Calculated properties

Task: estimate the DFT (PBEsol) result for a slab model of the (101) surface of LiMgN (roughly 12 angstroms thick).
Answer: IP 3.27 eV

Task: estimate the DFT (PBE) result for Ge2MoSi4W2 (space group Imm2).
Answer: cell parameter a 3.264 Å, b 9.799 Å and lattice constant c 8.005 Å

Task: estimate the MACE-MPA-0 (machine-learned potential) result for AsCsFe2Si (space group I4mm).
Answer: lowest zone-center optical phonon frequency (negative if imaginary) 63.63 cm-1

Q: What does DFT (LDA) give for a neutral Mn self-interstitial (Mn_i) in MnS (space group R-3m) (28-atom supercell)?
A: The theoretical energy gap between occupied and unoccupied states is 0.000 eV.

Q: What does DFT (PBEsol) give for AlAs5Ga4 (space group Cm) (remark: doubtful: it relaxed to a cell whose proportions differ from the given one's by over 8%)?
A: The bulk modulus is 71 GPa.

Q: What does DFT (LDA) give for CoSiTi (space group Pnma) (remark: doubtful: it includes the strain energy of another functional's geometry)?
A: The formation energy per atom is -0.85 eV/atom.

Task: estimate the revPBE result for the (110) surface of α-CsCl (space group Pm-3m) (5.8 Å film) (remark: doubtful: it includes the strain energy of another functional's geometry).
Answer: surface energy γ 0.05 J m-2

Q: What does HSE06@PBE give for the (110) AlO4Ta surface (space group C2/m) (3.6 Å slab)?
A: The CBM depth below vacuum is 2.58 eV.

Q: What does DFT (PBEsol) give for MoO6Re (space group P4mm)?
A: The average volume per atom is 13.5 Å3/atom.

Task: estimate the DFT (PBE) result for the (10-11) surface of hexagonal GeSb2Te4 (space group R-3m) (3.7 Å film).
Answer: work function 4.88 eV

Q: What does HSE03 give for a neutral Zn vacancy (V_Zn) in a sheet of Cl6GeZn (32-atom supercell)?
A: The IP is 8.22 eV.

Q: What does PET-MAD-S 1.6 (machine-learned potential) give for the (010) Ge2SeSnTe2 surface (space group P3m1) (4.2 Å slab)?
A: The surface energy γ is 0.22 J m-2.

Q: What does DFT (LDA) give for a two-dimensional crystal of 2H-S2Sn (space group P-3m1) (1L)?
A: The cleavage energy is 0.29 J m-2.

Q: What does DFT (PBEsol) give for the (100) beta-NaFeO2-type MgN2Si surface (7.9 Å slab)?
A: The surface energy γ is 2.01 J m-2.

Q: What does PBE+D3 give for GeSiSn (space group P3m1)?
A: The theoretical energy gap between occupied and unoccupied states is 0.000 eV.

Task: estimate the optB86b-vdW result for a Si atom occupying an As lattice site (Si_As) (next to 3 Al and 1 Ga) in AlAs3Ga2 (space group P21) (on 1 of 12 sublattice sites).
Answer: theoretical maximum bandgap in the neighbourhood of the Fermi energy 0.675 eV and theoretical energy gap between occupied and unoccupied states 0.000 eV

Q: What does DFT (PBE) give for a neutral N vacancy (V_N) (site 3 of 4) in Ga3InN4 (space group Pm) (32-atom supercell)?
A: The average nearest-neighbor outward relaxation at the defect site is -0.013 Å and the largest atomic shift in the host crystal is 0.369 Å.

Task: estimate the DFT (PBEsol) result for Sb substituting for Ge (site 2 of 3) in Ge7Si (space group R3) (7.14% Sb).
Answer: cell parameter a 9.872 Å, lattice constant c 6.033 Å, ⟨dNN⟩ (dopant site, 4-fold coordination) 2.665 Å and relative variation of the volume per atom 3.231 %

Task: estimate the HSE06@PBE result for the (010) AlAs3GaIn surface (space group Cm) (6.2 Å slab).
Answer: CBM depth below vacuum 4.41 eV

Q: What does LAK give for C15b CaMgNi4?
A: The electronic DOS in a window of about ±0.4 eV centered on the Fermi energy is 0.876 states/eV per atom.

Task: estimate the LAK result for the (10-10) wurtzite AlP surface (space group P63mc) (6.7 Å slab).
Answer: theoretical band gap 2.44 eV
As measured, bulk AlP (zincblende, F-43m) has a band gap of 2.4 eV (indirect).

Task: estimate the DFT (PBEsol) result for the (001) MoOSe surface (space group P213) (11.1 Å slab) (remark: doubtful: the cells may differ in a second way, such as a distortion that only some of them made, so their differences needn't come from the stated change).
Answer: mean nearest-neighbor separation 2.107 Å, slab thickness between the outermost nuclei 10.25 Å and shortest interatomic distance 1.835 Å

Task: estimate the DFT (PBEsol) result for the (010) IrPtSi2 surface (space group P21/m) (5.3 Å slab).
Answer: work function 4.90 eV

Task: estimate the MACE-MPA-0 (machine-learned potential) result for a Ca atom occupying a La lattice site (Ca_La) in AgLaPb5 (space group P4/mmm) (on 1 of 4 sublattice sites).
Answer: energy of substitution 0.36 eV